crystal & system & theory & mean bond length from Au to the ligand's C [Å] & mean bond length from Au to water [Å] & number of hydrogen bonds donated to the outer waters & number of hydrogen bonds accepted from the outer waters \\
\hline
aqueous [Au(C5H7O2)(H2O)3]²⁺ & square planar, singlet, ligand bound by 1 C; ligand, in any protonation state: acetylacetonate & B3LYP-D4/C-PCM with 12 explicit outer waters & 2.089 & 2.047 & 5 & 1 \\